Computed values

B2GP-PLYP-D3(BJ)//ωB97X-D3(BJ) run on gas-phase dissociation TeH(OMe) → TeH + OCH3 (remark: not checked against measurements) finished: bond dissociation energy (BDE) at 0 K = 2.00 eV
B2GP-PLYP-D3(BJ)//ωB97X-D3(BJ) run on the gas-phase dissociation AsH(iPr) → As(iPr) + H (remark: not checked against measurements) finished: bond dissociation energy (BDE) at 0 K = 2.84 eV
r²SCAN-D4//ωB97X-D3(BJ) run on the gas-phase dissociation BCl(NMe2) → B(NMe2) + Cl (remark: not checked against measurements) finished: bond dissociation energy (BDE) at 0 K = 4.15 eV
r²SCAN-D4//ωB97X-D3(BJ) run on gas-phase fragmentation of Ru(NH3) into atomic ruthenium and NH3 (remark: not checked against measurements; a ground state's spin is unsure; an atom's spin-orbit lowering may be too small) finished: bond dissociation energy (BDE) at 0 K = 0.45 eV
ωB97M-V//ωB97X-D3(BJ) run on gas-phase dissociation 4-CF3C6H4NH2 → C7H4F3 (SMILES FC(F)(F)c1cc[c]cc1) + NH2, parent molecule: 4-(trifluoromethyl)aniline (remark: not checked against measurements) finished: bond dissociation energy (BDE) at 0 K = 4.59 eV
B2GP-PLYP-D3(BJ)//ωB97X-D3(BJ) run on H atom loss from gaseous AlH(PH3) to form Al(PH3) (remark: not checked against measurements) finished: bond dissociation energy (BDE) at 0 K = 2.90 eV
ωB97M-V//ωB97X-D3(BJ) run on Br atom loss from gaseous CuBr2 to form CuBr (remark: not checked against measurements; the double hybrid and the other functionals disagree) finished: bond dissociation energy (BDE) at 0 K = 1.97 eV
B2GP-PLYP-D3(BJ)//ωB97X-D3(BJ) run on gas-phase dissociation MoCl4(OEt) → MoCl4 + OEt (remark: not checked against measurements; a structure keeps a stray imaginary mode) finished: bond dissociation energy (BDE) at 0 K = 2.56 eV